[r2SCAN meta-GGA] Al1 Cu2 Ru1 [Pmmm]: theoretical density = 8.455 g/cm3, mean nearest-neighbour (NN) spacing = 2.506 Å, unit cell dimension a = 3.155 Å, lattice parameter b = 3.894 Å, unit-cell parameter c = 4.079 Å, mean Ru-site bond distance (CN = 12) = 2.635 Å
[HSE06 hybrid DFT] ordered LiZn0.5Cd0.5InSe3 [P1]: theoretical density = 4.736 g/cm3, mean nearest-neighbour (NN) spacing = 2.512 Å, unit cell dimension a = 7.269 Å, lattice parameter b = 7.269 Å, unit-cell parameter c = 7.276 Å, mean separation ⟨d⟩ between cadmium and its 4 closest neighbors = 2.652 Å
[HSE06 hybrid DFT] Ag3 Br4 Cu1 [P-43m]: theoretical density = 5.044 g/cm3, mean nearest-neighbour (NN) spacing = 2.581 Å, unit cell dimension a = 6.151 Å, mean separation ⟨d⟩ between copper and its 4 closest neighbors = 2.494 Å, mean separation ⟨d⟩ between silver and its 4 closest neighbors = 2.724 Å
[r2SCAN meta-GGA] Ga2 In1 N6 Sc3 [P3m1]: theoretical density = 5.992 g/cm3, mean nearest-neighbour (NN) spacing = 2.204 Å, unit cell dimension a = 3.145 Å, unit-cell parameter c = 15.31 Å, mean Ga-site bond distance (CN = 6) = 2.169 Å
[HSE06 hybrid DFT] ordered Sc0.5Al0.5N [P4/nmm]: theoretical density = 4.187 g/cm3, mean nearest-neighbour (NN) spacing = 2.004 Å, unit cell dimension a = 3.069 Å, unit-cell parameter c = 8.419 Å, mean Al-site bond distance (CN = 6) = 2.110 Å
[r2SCAN meta-GGA] Rb2AuBr [R-3m]: theoretical density = 4.434 g/cm3, mean nearest-neighbour (NN) spacing = 3.466 Å, unit cell dimension a = 4.893 Å, unit-cell parameter c = 24.26 Å, mean Br-site bond distance (CN = 6) = 3.458 Å
[DFT (PBEsol)] Cr1 F6 Zn1 [R-3]: theoretical density = 3.951 g/cm3, mean nearest-neighbour (NN) spacing = 1.850 Å, unit-cell parameter c = 13.29 Å, mean Zn-site bond distance (CN = 6) = 2.016 Å
[DFT (PBEsol)] Nb1 Zr1 [Fd-3m]: theoretical density = 7.875 g/cm3, mean nearest-neighbour (NN) spacing = 2.932 Å, unit cell dimension a = 6.772 Å, mean Zr-site bond distance (CN = 8) = 2.932 Å
[r2SCAN meta-GGA] Al3 Nb1 [P4/mmm]: theoretical density = 4.401 g/cm3, mean nearest-neighbour (NN) spacing = 2.781 Å, unit cell dimension a = 2.781 Å, unit-cell parameter c = 8.481 Å, mean Nb-site bond distance (CN = 12) = 2.851 Å [measured: Al3 Nb1 (tetragonal, I4/mmm): density 4.46 g/cm³ (theoretical density)]
[r2SCAN meta-GGA] Cu1 Ga1 In1 K1 Te4 [I-4]: theoretical density = 4.930 g/cm3, mean nearest-neighbour (NN) spacing = 2.739 Å, unit cell dimension a = 7.123 Å, unit-cell parameter c = 10.59 Å, mean K-site bond distance (CN = 4) = 3.298 Å
[DFT (PBEsol)] Cd3FeCu2O6 [C2/m]: theoretical density = 7.452 g/cm3, mean nearest-neighbour (NN) spacing = 2.023 Å, unit cell dimension a = 8.208 Å, lattice parameter b = 5.420 Å, unit-cell parameter c = 6.292 Å, conventional unit-cell parameter β = 101.2 °
[r2SCAN meta-GGA] Ca2 In1 Pt1 [P4/mmm]: theoretical density = 6.669 g/cm3, mean nearest-neighbour (NN) spacing = 3.095 Å, unit cell dimension a = 3.580 Å, unit-cell parameter c = 7.579 Å, mean Pt-site bond distance (CN = 8) = 3.022 Å
[r2SCAN meta-GGA] Ag1 Mg2 Pt1 [Fm-3m]: theoretical density = 8.805 g/cm3, mean nearest-neighbour (NN) spacing = 2.782 Å, unit cell dimension a = 6.425 Å, mean Ag-site bond distance (CN = 12) = 2.926 Å
[r2SCAN meta-GGA] B1 Pt1 [P6_3/mmc]: theoretical density = 15.54 g/cm3, mean nearest-neighbour (NN) spacing = 2.088 Å, unit cell dimension a = 3.714 Å, unit-cell parameter c = 3.683 Å, mean Pt-site bond distance (CN = 6) = 2.333 Å [measured: density 17.25 g/cm³ (hexagonal, theoretical density), a = 3.358, c = 4.058 Å (hexagonal)]
[r2SCAN meta-GGA] Ba1 Pb2 Sn1 Te4 [P2/m]: theoretical density = 6.686 g/cm3, mean nearest-neighbour (NN) spacing = 3.279 Å, unit cell dimension a = 8.116 Å, lattice parameter b = 4.693 Å, unit-cell parameter c = 8.163 Å, conventional unit-cell parameter β = 109.4 °
[r2SCAN meta-GGA] Al3 In1 N3 Sb1 [Pm]: theoretical density = 4.469 g/cm3, mean nearest-neighbour (NN) spacing = 1.979 Å, unit cell dimension a = 6.320 Å, lattice parameter b = 3.201 Å, unit-cell parameter c = 6.603 Å, conventional unit-cell parameter β = 90.34 °
[r2SCAN meta-GGA] Hf1 In3 N4 [Pm-3m]: theoretical density = 9.415 g/cm3, mean nearest-neighbour (NN) spacing = 2.337 Å, unit cell dimension a = 4.674 Å, mean separation ⟨d⟩ between hafnium and its 6 closest neighbors = 2.337 Å, mean separation ⟨d⟩ between indium and its 6 closest neighbors = 2.337 Å
[r2SCAN meta-GGA] Li4 Mg1 P2 [P4_2/mnm]: theoretical density = 1.792 g/cm3, mean nearest-neighbour (NN) spacing = 2.461 Å, unit cell dimension a = 7.070 Å
[rVV10] Ga4Sn3GeSe4 [Cm]: theoretical density = 4.929 g/cm3, mean nearest-neighbour (NN) spacing = 2.590 Å, unit cell dimension a = 23.26 Å, lattice parameter b = 4.134 Å, unit-cell parameter c = 7.210 Å, conventional unit-cell parameter β = 95.81 °
[r2SCAN meta-GGA] Ca1 Mg1 Te2 [P4/mmm]: theoretical density = 4.466 g/cm3, mean nearest-neighbour (NN) spacing = 3.095 Å, mean separation ⟨d⟩ between calcium and its 6 closest neighbors = 3.097 Å, mean separation ⟨d⟩ between magnesium and its 6 closest neighbors = 3.097 Å
[HSE06+D3] Br8 Sn1 Zr1 [P2]: theoretical density = 4.053 g/cm3, mean nearest-neighbour (NN) spacing = 2.545 Å, unit cell dimension a = 6.601 Å, lattice parameter b = 8.044 Å, unit-cell parameter c = 6.864 Å, conventional unit-cell parameter β = 107.3 °
[r2SCAN meta-GGA] Ag1 Ge1 Ti6 [P-6m2]: theoretical density = 5.907 g/cm3, mean nearest-neighbour (NN) spacing = 2.806 Å, unit cell dimension a = 5.692 Å, unit-cell parameter c = 4.686 Å, mean Ge-site bond distance (CN = 12) = 2.838 Å
[r2SCAN meta-GGA] D022 VNi3: theoretical density = 8.682 g/cm3, mean nearest-neighbour (NN) spacing = 2.468 Å, unit cell dimension a = 3.490 Å, unit-cell parameter c = 7.130 Å, mean V-site bond distance (CN = 12) = 2.486 Å [measured: a = 3.55 Å (TiAl3 type (DO22))]
[HSE06 hybrid DFT] InGa3Al2As6 [Cm]: theoretical density = 4.809 g/cm3, mean nearest-neighbour (NN) spacing = 2.469 Å, unit cell dimension a = 21.15 Å, lattice parameter b = 4.066 Å, unit-cell parameter c = 7.045 Å, conventional unit-cell parameter β = 109.4 °
[HSE06 hybrid DFT] calcite-type SrCO3: theoretical density = 3.369 g/cm3, mean nearest-neighbour (NN) spacing = 1.535 Å, unit cell dimension a = 5.218 Å, unit-cell parameter c = 18.52 Å, mean separation ⟨d⟩ between strontium and its 6 closest neighbors = 2.530 Å [measured: SrCO3 (strontianite, Pnma): density 3.78 g/cm³]
[r2SCAN meta-GGA] Cd1 Ir1 Ni1 Pb1 [F-43m]: theoretical density = 14.02 g/cm3, mean nearest-neighbour (NN) spacing = 2.800 Å, unit cell dimension a = 6.466 Å, mean Ir-site bond distance (CN = 8) = 2.800 Å
[DFT (PBEsol)] Cs2 O1 [P4_2/mnm]: theoretical density = 4.514 g/cm3, mean nearest-neighbour (NN) spacing = 2.807 Å, unit cell dimension a = 6.957 Å, unit-cell parameter c = 4.285 Å, mean Cs-site bond distance (CN = 3) = 2.906 Å [measured: Cs2 O1 (hexagonal, R-3m): density 4.65 g/cm³ (298 K)]
[rVV10] Ge3 S2 Se4 [P3m1]: theoretical density = 4.866 g/cm3, mean nearest-neighbour (NN) spacing = 2.565 Å, unit cell dimension a = 3.620 Å, unit-cell parameter c = 17.98 Å, mean Ge-site bond distance (CN = 6) = 2.574 Å
[HSE06 hybrid DFT] ordered Mo0.5W0.5O3 [P4/n]: theoretical density = 5.665 g/cm3, mean nearest-neighbour (NN) spacing = 1.789 Å, unit cell dimension a = 5.193 Å, unit-cell parameter c = 8.171 Å, mean separation ⟨d⟩ between tungsten and its 5 closest neighbors = 1.853 Å, mean separation ⟨d⟩ between molybdenum and its 5 closest neighbors = 1.842 Å
[r2SCAN meta-GGA] ε-FeSi, (001) plane strained biaxially by +3%: theoretical density = 6.260 g/cm3, mean nearest-neighbour (NN) spacing = 2.274 Å, shortest bond length from Fe to its first coordination sphere = 2.274 Å, longest center-to-vertex distance in the Fe coordination polyhedron = 2.761 Å, perpendicular strain ε⊥ along the (001) normal = -1.766 % [measured: unstrained FeSi (P213): density 6.1 g/cm³ (300 K)]
[r2SCAN meta-GGA] ordered Ba0.5Ca0.5 [Pm-3m]: theoretical density = 2.697 g/cm3, mean nearest-neighbour (NN) spacing = 4.140 Å, unit cell dimension a = 4.780 Å, mean Ca-site bond distance (CN = 8) = 4.140 Å
[r2SCAN meta-GGA] K3 Nb2 O8 Y1 [P-3m1]: theoretical density = 3.523 g/cm3, mean nearest-neighbour (NN) spacing = 2.045 Å, unit cell dimension a = 6.100 Å, unit-cell parameter c = 7.606 Å, mean Y-site bond distance (CN = 6) = 2.255 Å